First-principles data

Tl3MoCl5 (Cmme)
functional: r2SCAN+U+rVV10
energy of formation: -1.09 eV per atom